V2Au3Zn (P4/mmm, No. 123); r2SCAN (remark: not the ground state; doubtful); ρ_calc: 13.59 g/cm3; average distance from each atom to its closest neighbor: 2.769 Å; a-axis length: 2.834 Å; lattice parameter c: 11.53 Å; average nearest-neighbor distance at the 12-coordinate Au site: 2.796 Å
HgMnH6 (C2/m, No. 12); r2SCAN+rVV10; ρ_calc: 5.377 g/cm3; average distance from each atom to its closest neighbor: 1.701 Å; a-axis length: 4.550 Å; b: 8.105 Å; lattice parameter c: 4.543 Å; angle β between the conventional lattice vectors a and c: 105.3 °